First-principles data

Formula; Space group; System; Theory; Result
Nb3Se; P42/nbc, tetragonal; no spin; r2SCAN; "density 8.56 g/cm3; cohesive energy of the solid 5.80 eV per atom; D(EF) 0.526 per eV per atom"
YAlB2O6; R-3, rhombohedral; -; r2SCAN; "density 3.98 g/cm3; E_hull (compound itself excluded from the hull) 17 meV/atom; cohesive energy of the solid 6.88 eV per atom"
Ti3Bi; R-3c; -; PBEsol; "density 8.13 g/cm3; E_hull (compound itself excluded from the hull) 18 meV/atom; D(EF) 1.60 per eV per atom"
Ti3CN; C2/m, monoclinic; -; r2SCAN; "density 4.82 g/cm3; E_hull (compound itself excluded from the hull) -2 meV/atom; cohesive energy of the solid 6.61 eV per atom; D(EF) 0.34 per eV per atom"
TaOCl3; P63/m, hexagonal; -; r2SCAN+rVV10; "density 3.77 g/cm3; E_hull (compound itself excluded from the hull) 65 meV/atom; cohesive energy of the solid 5.04 eV per atom"
Rb3AsTe3; C2/c, monoclinic; -; r2SCAN+rVV10; "density 4.23 g/cm3; E_hull (compound itself excluded from the hull) 10 meV/atom; cohesive energy of the solid 2.75 eV per atom"
Ag2NbMo2Te6; C2/m; -; r2SCAN+rVV10; "density 7.95 g/cm3; E_hull (compound itself excluded from the hull) 104 meV/atom; cohesive energy of the solid 3.86 eV per atom; D(EF) 0.26 per eV per atom"
V2LiO2F; P-3m1, trigonal; -; r2SCAN+U; "density 4.25 g/cm3; E_hull (compound itself excluded from the hull) 334 meV/atom"